| Compound | Symmetry | Case | Functional | Remark | Result |
|---|---|---|---|---|---|
| H4Hg2N2BrCl | Pmm2 | +2.4% biaxial (001) strain at constant perpendicular cell length | DFT-r2SCAN | - | me* 0.49 m₀ |
| MoTi3NiSi7 | Pmm2 | - | PET-OMat-S (machine-learned potential) | - | lowest optical phonon frequency at Γ (imaginary shown as negative) -100.9 cm^-1 |
| C18H12N4 | P-1 | - | non-SCC DFTB+LJ (tight binding) | doubtful | me* 6.83 m₀ |
| Sr2La2CuAgO8 | Amm2 | - | DFT-r2SCAN | - | formation energy -2.4 eV per atom |